Simulation summary

formula & space group & theory & average volume per atom [A^3/atom] \\
\hline
Nb$_{4}$Ru$_{8}$LiIn$_{3}$ & Pm$\bar{3}$m & DFT-r2SCAN & 16 \\
ScInLa$_{2}$Se$_{6}$ & Pm & DFT-r2SCAN & 28 \\
AlGa$_{3}$Ge$_{4}$Se$_{4}$ & Pm & rVV10 & 25 \\
HfCo$_{2}$BGe & I4mm & r2SCAN+rVV10 & 12 \\
AgCu2Al4 & R-3m & DFT-r2SCAN & 15 \\
B$_{4}$As$_{3}$P & P6$_{3}$mc & MS1 & 13 \\
IrB$_{3}$ & P6$_{3}$/mmc & DFT-r2SCAN & 9 \\
Mg3CdSe4 & P-43m & PET-MAD-S 1.6 (machine-learned potential) & 27 \\